DFT results

At the hybrid DFT (HSE06) level, a (010) slab of monoclinic potassium pentaselenide (K₂Se₅) (C2/m, monoclinic) (12.4 Å thin film) shows a γ_surf of 0.23 J/m².
At the hybrid DFT (HSE06) level, Mg_Ir× in tetragonal MgIr₂In (P4/mmm, tetragonal) (32-atom host supercell) shows a DOS within ~0.4 eV of EF of 0.217 states/eV per atom.
According to PBEsol+D3(BJ), a 2D sheet of triclinic In₂Sb₂Se₃Te₃ (P1, triclinic) (1-layer slab) has a calculated VBM–CBM gap of 0.00 eV.
At the DFT-PBEsol level, V_N× in a sheet of UNI (24-atom host supercell) (remark: doubtful) shows an electron work function of 3.84 eV.